Simulation summary

interstitial hydrogen in amorphous indium yttrium oxide (In:Y = 5:1), mean over sites | HSE06 (relaxed in HSE06) (remark: a learned potential made the glass; probably too shallow; leaves out levels buried in the valence band, so may be too shallow) | position of the filled H Kohn–Sham state relative to the CBM at charge -1: -1.96 eV
interstitial H in amorphous In-Ga-Sn oxide (In:Ga:Sn = 4:1:1), mean over sites | r²SCAN (remark: a learned potential made the glass; probably too shallow; leaves out levels buried in the valence band, so may be too shallow) | position of the filled H Kohn–Sham state relative to the CBM at charge -1: -0.81 eV